{"compound": "Ga₂MgSe₃Te", "space_group": "C2, #5", "method": "HSE06", "mean Mg–neighbor distance (4 nearest neighbors) [Å]": 2.645}
{"compound": "Cd₂Be₃MgSe₆", "space_group": "P1, #1", "method": "HSE06", "mean Mg–neighbor distance (4 nearest neighbors) [Å]": 2.534}